First-principles data

At the DFT-r2SCAN level, near-interface oxygen vacancy in a-HfO₂/a-In₂O₃ (5.4 Å into the amorphous HfO2 from interface 1) (remark: one site in one model; shallow levels aren't counted; a nearby site is lower; a lower state of another sort isn't counted; a lower structure may be missing) shows a stable charge across the gap of amorphous In2O3 of 2 e.